DFT results

PtZn4Ag4 (No. 8); r2SCAN meta-GGA (remark: doubtful: the cell and its end members may not have kept one structure); E_mix (ref. PtZn8 and PtAg8, both I4/mmm): -31.13 meV atom⁻¹
PtZnAg7 (No. 44); r2SCAN+D3(BJ)+SOC (remark: doubtful: it includes the strain energy of another functional's geometry); E_mix (ref. PtZn8 and PtAg8, both I4/mmm): -6.598 meV atom⁻¹